Within rev-vdW-DF2, the reaction ZrCp2Cl2* → ZrCpCl2* + (Cp)* on Al-terminated D023-ZrAl3(110) (remark: DFT didn't follow the whole path) is found to have a d_TS(Zr-C), breaking bond of 2.50 Å, an imaginary frequency of the transition state (magnitude, rigid slab) of 86 cm-1, a q_Bader(ads) at the TS of -0.40 e and a zero-point energy correction to the forward activation energy of -0.06 eV.